First-principles data

With PBE+D3, we obtain for Cd$_3$HgS$_2$Se$_2$ (Cm) a m$_e$* of 0.04 m_e.
Calculations on SiAsPO$_7$ (P2$_1$) with DFT-PBEsol yield a m$_e$* of 0.57 m_e.
Calculations on rock-salt SrSe with r2SCAN+D3(BJ) yield a m$_e$* of 0.39 m_e.
Calculations on Ge4S2SeTe (Pm) with rev-vdW-DF2 (remark: doubtful: the gap is so narrow that the bands may be inverted) yield a m$_e$* of 0.15 m_e.